Simulation summary

Crystal; Symmetry; Theory; Energy of mixing from AlBNAs and GaBNAs in the P-6m2 structure [meV/atom]
GaAlB2N2As2; Pmm2; PBE+D3(BJ); -1.186